{"compound": "amorphous SiO2 with 4.1 OH per nm²", "system": "reaction O-H* + AlMe2(OiPr) → O-AlMe2* + iPrOH (AlMe2(OiPr) = isopropoxodimethylaluminium) at a full inhibitor layer of acetic acid (bound by AcOH + OH* → C2H3O2* + H2O; 3.4 per nm²), less one molecule per cell,, 1.45 nm² cell, gas at 10 Pa", "method": "transition-state theory on ωB97M-V//r²SCAN+rVV10", "remark": "not checked against measurements; one patch of a glass that a learned potential made; the slab has a lower form; with estimated vibrations", "Arrhenius activation energy Ea with the adsorbed state as initial state, T = 250 °C [eV]": 0.46, "log10(k/s⁻¹) from the adsorbed state at 250 °C": 8.6, "log10 of the reverse rate constant in s⁻¹ at 250 °C": 3.6, "−kB d ln k_des/d(1/T) of the gaseous product at 250 °C [eV]": 0.99, "base-10 logarithm of the product desorption rate constant in s⁻¹ at 250 °C": 7.4, "log10 of the reactive sticking probability at 250 °C": 0.0}